First-principles data

[r2SCAN-D4//ωB97X-D3(BJ)] product complex for the gas-phase protonolysis reaction Ta(CH₃O)₅ + HI → Ta(CH₃O)₄I + CH₃OH, singlet spin state (remark: not checked against measurements): enthalpy relative to the separated reactants at 298 K = -90.7 kJ mol⁻¹
[PW6B95-D3(BJ)//ωB97X-D3(BJ)] pre-reaction complex of the gas-phase ligand exchange WH₃F₃ + AlH₃ → WH₄F₂ + AlH₂F, singlet spin state (remark: not checked against measurements): enthalpy relative to the separated reactants at 298 K = -104.6 kJ mol⁻¹
[ωB97M-V//ωB97X-D3(BJ)] reactant complex of the gas-phase protolysis Al(CH3CH(CH3)O)(CH3)2 + PH3 → Al(CH3CH(CH3)O)(CH3)(PH2) + CH4, singlet spin state (remark: not checked against measurements): enthalpy relative to the separated reactants at 298 K = -32.7 kJ mol⁻¹
[PBE0-D3(BJ)//ωB97X-D3(BJ)] the reactant complex of the gas-phase ligand exchange Ir(cod)Cp + AlCl3 → Ir(cod)Cl + AlCpCl2, singlet; cod: 1,5-cyclooctadiene (remark: not checked against measurements): enthalpy relative to the separated reactants at 298 K = -74.9 kJ mol⁻¹
[r2SCAN-D4//ωB97X-D3(BJ)] an intermediate of the gas-phase ligand exchange AlF3 + BBr3 → AlBrF2 + BBr2F, singlet, with both the old and the new bonds (remark: not checked against measurements): enthalpy relative to the separated reactants at 298 K = -73.1 kJ mol⁻¹
[PW6B95-D3(BJ)//ωB97X-D3(BJ)] the reactant complex of the gas-phase ligand exchange Ir(Me-amd)(CO)2 + AlCl3 → IrCl(CO)2 + Al(Me-amd)Cl2, singlet; Me-amd: N,N'-dimethylacetamidinate (remark: not checked against measurements): enthalpy relative to the separated reactants at 298 K = -158.5 kJ mol⁻¹
[PW6B95-D3(BJ)//ωB97X-D3(BJ)] intermediate of the gas-phase ligand exchange Ni(CH2CHCH2)Cp + SiH2I2 → NiCpI + SiH2ICH2CHCH2, 2S+1 = 1, sole reacting bonds present: Ni–C (reactant side), Ni–I (product side) (remark: not checked against measurements): enthalpy relative to the separated reactants at 298 K = 25.6 kJ mol⁻¹
[ωB97M-V//ωB97X-D3(BJ)] the reactant complex of the gas-phase ligand exchange IrH3F3 + AlH3 → IrH4F2 + AlH2F, quartet (remark: not checked against measurements; a species has a lower, rearranged form; strong spin-orbit coupling is left out; a species is a high-lying quartet, not what would really form): enthalpy relative to the separated reactants at 298 K = -282.4 kJ mol⁻¹
[PBE0-D3(BJ)//ωB97X-D3(BJ)] reactant complex of the gas-phase abstraction Mo(PhMe)2 + OH → Mo(cyclo[C(CH2)CHCHCHCHCH])(PhMe) + H2O, spin-1/2 state (remark: not checked against measurements): enthalpy relative to the separated reactants at 298 K = -104.6 kJ mol⁻¹
[ωB97M-V//ωB97X-D3(BJ)] the reactant complex of the gas-phase protolysis Ir(acac)(cod) + CH3CH(CH3)OH → Ir(CH3CH(CH3)O)(cod) + Hacac, singlet; Hacac: acetylacetone (enol), acac: acetylacetonate, cod: 1,5-cyclooctadiene (remark: not checked against measurements): enthalpy relative to the separated reactants at 298 K = -34.1 kJ mol⁻¹
[PW6B95-D3(BJ)//ωB97X-D3(BJ) (ωB97X-V for some structures)] prereaction adduct in the vapor-phase silylation ReCl₅ + Si₂H₆ → Re(SiH₃)Cl₄ + SiH₃Cl, triplet state (remark: not checked against measurements; strong spin-orbit coupling is left out): enthalpy relative to the separated reactants at 298 K = -15.9 kJ mol⁻¹
[PBE0-D3(BJ)//ωB97X-D3(BJ)] reactant complex of the gas-phase protolysis Rh(hfac)(CO)2 + N2H4 → Rh(NH2NH)(CO)2 + Hhfac, singlet; Hhfac: hexafluoroacetylacetone (enol), hfac: hexafluoroacetylacetonate (remark: not checked against measurements): enthalpy relative to the separated reactants at 298 K = -31.0 kJ mol⁻¹
[r2SCAN-D4//ωB97X-D3(BJ)] intermediate of the gas-phase silylation Rh(hfac)(CO)2 + SiHCl3 → Rh(SiCl3)(CO)2 + Hhfac, singlet, whose only reacting bonds are the old Rh-O and the new Rh-Si; Hhfac: hexafluoroacetylacetone (enol), hfac: hexafluoroacetylacetonate (remark: not checked against measurements): enthalpy relative to the separated reactants at 298 K = -12.2 kJ mol⁻¹
[PBE0-D3(BJ)//ωB97X-D3(BJ)] the reactant complex of the gas-phase protolysis RuCl4 + HCOOH → Ru(HCOO)Cl3 + HCl, singlet (remark: not checked against measurements; a ground state's spin is unsure): enthalpy relative to the separated reactants at 298 K = -50.6 kJ mol⁻¹
[r2SCAN-D4//ωB97X-D3(BJ)] intermediate in the gas-phase ligand metathesis SnCl₂ + SiF₄ → SnClF + SiClF₃, spin singlet, original and newly formed bonds coexisting (remark: not checked against measurements): enthalpy relative to the separated reactants at 298 K = 46.0 kJ mol⁻¹
[r2SCAN-D4//ωB97X-D3(BJ)] an intermediate of the gas-phase protolysis Mo(NH2)3Cl2 + NH3 → Mo(NH2)4Cl + HCl, doublet, whose only reacting bonds are the old H-N and the new Mo-N, off the path (remark: not checked against measurements): enthalpy relative to the separated reactants at 298 K = 7.7 kJ mol⁻¹
[PW6B95-D3(BJ)//ωB97X-D3(BJ)] an intermediate of the gas-phase ligand exchange RhF6 + Zn(C2H5)2 → Rh(C2H5)F5 + Zn(C2H5)F, quartet, whose only reacting bonds are the old Zn-C and the new Zn-F (remark: not checked against measurements): enthalpy relative to the separated reactants at 298 K = -383.4 kJ mol⁻¹
[r2SCAN-D4//ωB97X-D3(BJ)] pre-reaction complex of the gas-phase ligand exchange AlH(CH₃)Cl + BH₃ → AlH₂Cl + BH₂CH₃, singlet spin state (remark: not checked against measurements): enthalpy relative to the separated reactants at 298 K = -179.0 kJ mol⁻¹
[PW6B95-D3(BJ)//ωB97X-D3(BJ)] reactant complex of the gas-phase oxidative addition Ru(Me-amd)2(CO) + CH3OH → RuH(Me-amd)2(CH3O)(CO), singlet; Me-amd: N,N'-dimethylacetamidinate (remark: not checked against measurements): enthalpy relative to the separated reactants at 298 K = -76.5 kJ mol⁻¹
[r2SCAN-D4//ωB97X-D3(BJ) (ωB97X-V for some structures)] product complex of the gas-phase abstraction Ru(chd)(CO)3 + O → Ru(cyclo[CH2CHCHCHCHCH])(CO)3 + OH, triplet; chd: 1,3-cyclohexadiene (remark: not checked against measurements): enthalpy relative to the separated reactants at 298 K = -270.2 kJ mol⁻¹
[PBE0-D3(BJ)//ωB97X-D3(BJ)] reactant complex of the gas-phase abstraction Rh(EtCp)(chd) + F → Rh(cyclo[CH2CHCHCHCHCH])(EtCp) + HF, doublet; chd: 1,3-cyclohexadiene (remark: not checked against measurements): enthalpy relative to the separated reactants at 298 K = -232.2 kJ mol⁻¹
[r2SCAN-D4//ωB97X-D3(BJ)] prereaction complex for the insertion MoBr₄(g) + SiCl₂(g) → Mo(SiBrCl₂)Br₃(g), triplet state (remark: not checked against measurements): enthalpy relative to the separated reactants at 298 K = -29.6 kJ mol⁻¹
[r2SCAN-D4//ωB97X-D3(BJ) (ωB97X-V for some structures)] intermediate in the gas-phase ligand metathesis WHCl₄ + BH₃ → WH₂Cl₃ + BH₂Cl, doublet, with both the old and the new bonds, off the path (remark: not checked against measurements; strong spin-orbit coupling is left out): enthalpy relative to the separated reactants at 298 K = -92.1 kJ mol⁻¹
[PW6B95-D3(BJ)//ωB97X-D3(BJ)] pre-reaction complex of the gas-phase ligand exchange ZrHF₃ + BH₃ → ZrH₂F₂ + BH₂F, singlet spin state (remark: not checked against measurements): enthalpy relative to the separated reactants at 298 K = -210.9 kJ mol⁻¹
[ωB97M-V//ωB97X-D3(BJ)] product complex of the gas-phase protolysis Ir(Me-amd)(CO)2 + HCl → IrCl(CO)2 + HMe-amd, singlet; HMe-amd: N,N'-dimethylacetamidine, Me-amd: N,N'-dimethylacetamidinate (remark: not checked against measurements): enthalpy relative to the separated reactants at 298 K = -129.4 kJ mol⁻¹
[PW6B95-D3(BJ)//ωB97X-D3(BJ)] product complex of the gas-phase ligand exchange Co(tmeda)Cl2 + Al(C2H5)3 → Co(tmeda)(C2H5)Cl + Al(C2H5)2Cl, quartet; tmeda: tetramethylethylenediamine (remark: not checked against measurements): enthalpy relative to the separated reactants at 298 K = -99.3 kJ mol⁻¹
[r2SCAN-D4//ωB97X-D3(BJ)] the reactant complex of the gas-phase insertion Pt(CH3)2(CO)2 + SiHCl → Pt(SiHClCH3)(CH3)(CO)2, singlet (remark: not checked against measurements): enthalpy relative to the separated reactants at 298 K = -84.5 kJ mol⁻¹
[ωB97M-V//ωB97X-D3(BJ)] reactant complex of the gas-phase ligand exchange Ir(acac)(cod) + Al(CH3)3 → Ir(CH3)(cod) + Al(acac)(CH3)2, singlet; acac: acetylacetonate, cod: 1,5-cyclooctadiene (remark: not checked against measurements): enthalpy relative to the separated reactants at 298 K = -65.6 kJ mol⁻¹
[PBE0-D3(BJ)//ωB97X-D3(BJ)] pre-reaction complex of the gas-phase ligand exchange GaH₂(C₂H₅) + BH₃ → GaH₃ + BH₂CH₂CH₃, singlet spin state (remark: not checked against measurements): enthalpy relative to the separated reactants at 298 K = -161.5 kJ mol⁻¹
[r2SCAN-D4//ωB97X-D3(BJ)] reactant complex (RC) of the protolysis Hf(NH₂)₃Cl(g) + NH₃(g) → Hf(NH₂)₄(g) + HCl(g), singlet spin state (remark: not checked against measurements): enthalpy relative to the separated reactants at 298 K = -63.6 kJ mol⁻¹
[r2SCAN-D4//ωB97X-D3(BJ)] the reactant complex of the gas-phase ligand exchange CoCl2 + SiH2Cl2 → CoHCl + SiHCl3, quartet (remark: not checked against measurements): enthalpy relative to the separated reactants at 298 K = -36.6 kJ mol⁻¹
[PW6B95-D3(BJ)//ωB97X-D3(BJ)] an intermediate of the gas-phase protolysis PtF6 + HCl → PtClF5 + HF, triplet, whose only reacting bonds are the old Pt-F and the new H-F (remark: not checked against measurements; strong spin-orbit coupling is left out): enthalpy relative to the separated reactants at 298 K = -67.3 kJ mol⁻¹